Calculated properties

Calculations on ZnCo3C in Pm-3m (spins alternating (111) planes) with PBEsol yield a calculated density of 8.378 g cm⁻³ and a nearest-neighbor distance averaged over all atoms of 2.000 Å.

Calculations on SrGeCO in P3m1 with MACE-MPA-0 (machine-learned potential) (remark: without LO-TO splitting) yield a top zone-centre optical mode of 491 1/cm.